First-principles data

formula, symmetry, case, theory, remark, result
Mn₂HgCd, Fm-3m, under uniaxial strain of +2.4% in the [111] direction, PBE, -, mean density of states in a window of roughly ±0.2 eV centred on E_F 0.583 states/eV per atom; mean carrier speed at the Fermi energy 4.133 10⁵ m/s; max. atomic spin moment m_s 3.792 Bohr magnetons; strain energy E_s 4.220 meV per atom; uniaxial tensile stress (negative in compression) 3.132 GPa
T′-Eu₂CuO₄, -, -, PW91, -, mean density of states in a window of roughly ±0.2 eV centred on E_F 1.026 states/eV per atom; DOS spin polarization near E_F 91.16 %; max. atomic spin moment m_s 6.081 Bohr magnetons
MoNbS₂Se₂, P3m1, keeping the MoReS₂Se₂ lattice, r2SCAN, -, mean density of states in a window of roughly ±0.2 eV centred on E_F 0.444 states/eV per atom
Zr₆CN₃, R3, under uniaxial strain of +1.5% in the [0001] direction, r2SCAN, -, mean density of states in a window of roughly ±0.2 eV centred on E_F 0.601 states/eV per atom; strain energy E_s 3.083 meV per atom; uniaxial tensile stress (negative in compression) 4.596 GPa
FePd2PtNi4, P4mm, "+2.25% uniaxial strain along [001], other dimensions held", PBE, -, mean density of states in a window of roughly ±0.2 eV centred on E_F 1.274 states/eV per atom; DOS spin polarization near E_F -61.84 %; max. atomic spin moment m_s 3.053 Bohr magnetons; strain energy E_s 4.595 meV per atom; uniaxial tensile stress (negative in compression) 5.184 GPa
Co₂NiSi₆, I4/mmm, -, WC, -, mean density of states in a window of roughly ±0.2 eV centred on E_F 0.256 states/eV per atom
GaVSe₄, Cmmm, -, PBEsol, -, mean density of states in a window of roughly ±0.2 eV centred on E_F 0.564 states/eV per atom; max. atomic spin moment m_s 0.346 Bohr magnetons
GeSb₂Se₄, R-3m, -, PBEsol, doubtful, mean density of states in a window of roughly ±0.2 eV centred on E_F 0.292 states/eV per atom